Calculated properties

When Y substituting for Ta in amorphous Ta₄N (averaged over sites) is calculated with r²SCAN (remark: not checked against measurements; a learned potential made the glass; only 1 site gave a value; sites were chosen for an easy hop of the host's atom), the barrier to hop into a neighbouring Ta vacancy is 0.18 eV and the activation energy of the vacancy hop relative to Ta's own (barrier difference less binding) is -1.71 eV.

When beryllium diffusion via vacancies in ZrSi₂ [Cmcm, no. 63] (Si-site substitution with a V_Si partner, c < a < b setting) is calculated with PBEsol on r2SCAN geometries (remark: not checked against measurements), the solute-vacancy binding energy (positive if they attract) is -0.23 eV.